Computed values

DFT (r2SCAN) predicts that a free-standing (111) slab, 0.5 nm thick, of TiSi2 (Fddd) (a shortest and c longest, 8-atomic-layer slab, Si termination on both sides, each cut 0.28 Å above the next Si plane, 300 K, current ∥ [1-10], atomic-sphere projection) (remark: partly reconstructed from the ideal cut) has a relative contribution of atomic layer 1 from the top (silicon) to the ballistic conductance of 5.4 %, a relative contribution of atomic layer 2 from the top (silicon) to the ballistic conductance of 5.0 %, a relative contribution of atomic layer 3 from the top (silicon) to the ballistic conductance of 3.0 % and a relative contribution of atomic layer 4 from the top (titanium) to the ballistic conductance of 36.6 %.
DFT (r2SCAN) predicts that a free-standing (111) slab, 1.89 nm thick, of Al3Sc (Pm-3m) (8 atomic layers thick, top surface covered by an ordered hydrogen overlayer at 3.5 atoms nm⁻², T = 300 K, current ∥ [10-1], from atomic-sphere projections) has a layer-resolved ballistic conductance fraction (layer 6 from the top, mixed Al–Sc plane) of 10.7 %, a layer-resolved ballistic conductance fraction (layer 7 from the top, mixed Al–Sc plane) of 14.8 % and a layer-resolved ballistic conductance fraction (layer 8 from the top, mixed Al–Sc plane) of 16.5 %.
DFT (r2SCAN) predicts that a free-standing (110) slab, 1.17 nm thick, of Au (Fm-3m) (8 monolayers, 300 K, transport along [1-10], projected onto atomic spheres) has a ballistic conductance projected onto layer 1 from the top, normalized to the total of 12.4 %, a ballistic conductance projected onto layer 2 from the top, normalized to the total of 12.8 %, a ballistic conductance projected onto layer 3 from the top, normalized to the total of 12.3 % and a ballistic conductance projected onto layer 4 from the top, normalized to the total of 12.5 %.
DFT (r2SCAN) predicts that a free-standing (110) slab, 0.69 nm thick, of PtAl (P213) (12 atomic layers thick, Al termination on both sides, each cut 0.65 Å above the adjacent Al/Pt plane, at 300 K, current ∥ [001], atomic-sphere projection) has a relative contribution of atomic layer 1 from the top (aluminum) to the ballistic conductance of 2.8 %, a layer-resolved ballistic conductance fraction (layer 2 from the top, mixed Al–Pt plane) of 12.5 %, a relative contribution of atomic layer 3 from the top (platinum) to the ballistic conductance of 13.7 %, a relative contribution of atomic layer 4 from the top (platinum) to the ballistic conductance of 11.2 %, a layer-resolved ballistic conductance fraction (layer 5 from the top, mixed Al–Pt plane) of 10.2 % and a relative contribution of atomic layer 6 from the top (aluminum) to the ballistic conductance of 1.4 %.
DFT (r2SCAN) predicts that a free-standing 0.69 nm thick (11-20) film of Os (P63/mmc) (5 atomic layers, 300 K, current along [0001], by projection on atomic spheres) has a ballistic conductance projected onto layer 1 from the top, normalized to the total of 24.9 %, a ballistic conductance projected onto layer 2 from the top, normalized to the total of 16.6 % and a ballistic conductance projected onto layer 3 from the top, normalized to the total of 16.9 %.
DFT (r2SCAN) gives a free-standing 1.1 nm thick (100) film of CoSi (P213) (20 atomic layers, both faces Co/Si-terminated and cut 0.87 Å above the next Co/Si layer, 300 K, current along the more conductive in-plane <100> axis, by projection on atomic spheres) (remark: magnetic here, unlike the bulk, perhaps spuriously; functionals differ widely on its moments) a relative contribution of atomic layer 19 from the top (silicon) to the ballistic conductance of 2.0 % and a relative contribution of atomic layer 20 from the top (cobalt) to the ballistic conductance of 10.8 %.
DFT (r2SCAN) gives a free-standing (010) slab, 0.54 nm thick, of PtSi (Pnma) (3 monolayers, 300 K, transport along [100], projected onto atomic spheres) a layer-resolved ballistic conductance fraction (layer 1 from the top, mixed Pt–Si plane) of 37.2 % and a layer-resolved ballistic conductance fraction (layer 2 from the top, mixed Pt–Si plane) of 25.6 %.
DFT (r2SCAN) predicts that a free-standing 1.12 nm thick (111) film of RuAl (Pm-3m) (13 atomic layers, both faces Al-terminated, with 6.5 Cl atoms/nm² adsorbed in an ordered layer on the top face, 300 K, current along [10-1], by projection on atomic spheres) has a G_ads/G_total (ballistic, adsorbed Cl) of 1.2 %, a relative contribution of atomic layer 1 from the top (aluminum) to the ballistic conductance of 1.2 %, a relative contribution of atomic layer 2 from the top (ruthenium) to the ballistic conductance of 18.1 %, a relative contribution of atomic layer 3 from the top (aluminum) to the ballistic conductance of 0.8 %, a relative contribution of atomic layer 4 from the top (ruthenium) to the ballistic conductance of 14.2 % and a relative contribution of atomic layer 5 from the top (aluminum) to the ballistic conductance of 0.3 %.
DFT (r2SCAN) predicts that a free-standing (100) slab, 1.07 nm thick, of Cu (Fm-3m) (6 atomic layers thick, top surface covered by an ordered hydrogen overlayer at 7.8 atoms nm⁻², T = 300 K, current ∥ [011], from atomic-sphere projections) has a ballistic conductance projected onto layer 6 from the top, normalized to the total of 15.4 %.
DFT (r2SCAN) gives a free-standing 0.61 nm thick (111) film of CoSi2 (Fm-3m) (6 atomic layers, both faces Si-terminated and cut 0.77 Å above the next Co layer, with 8.2 F atoms/nm² adsorbed in an ordered layer on the top face, 300 K, current along [10-1], by projection on atomic spheres) a relative contribution of atomic layer 6 from the top (silicon) to the ballistic conductance of 7.9 %.
DFT (r2SCAN) gives a free-standing (100) slab, 1.1 nm thick, of Mo (Im-3m) (7 atomic layers thick, top surface covered by an ordered chlorine overlayer at 10.1 atoms nm⁻², T = 300 K, current ∥ [001], from atomic-sphere projections) (remark: its moments are unsure; the adsorbed atoms are so close that they probably repel and overlap; a lower magnetic state may have been missed) a G_ads/G_total (ballistic, adsorbed Cl) of 1.5 %, a ballistic conductance projected onto layer 1 from the top, normalized to the total of 23.5 %, a ballistic conductance projected onto layer 2 from the top, normalized to the total of 6.1 %, a ballistic conductance projected onto layer 3 from the top, normalized to the total of 9.7 %, a ballistic conductance projected onto layer 4 from the top, normalized to the total of 6.6 % and a ballistic conductance projected onto layer 5 from the top, normalized to the total of 13.4 %.
DFT (r2SCAN) predicts that a free-standing 1.28 nm thick (0001) film of WC (P-6m2) (9 atomic layers, both faces W-terminated, 300 K, current along [11-20], by projection on atomic spheres) has a relative contribution of atomic layer 1 from the top (tungsten) to the ballistic conductance of 28.2 %, a relative contribution of atomic layer 2 from the top (carbon) to the ballistic conductance of 3.1 %, a relative contribution of atomic layer 3 from the top (tungsten) to the ballistic conductance of 11.8 %, a relative contribution of atomic layer 4 from the top (carbon) to the ballistic conductance of 1.2 % and a relative contribution of atomic layer 5 from the top (tungsten) to the ballistic conductance of 11.3 %.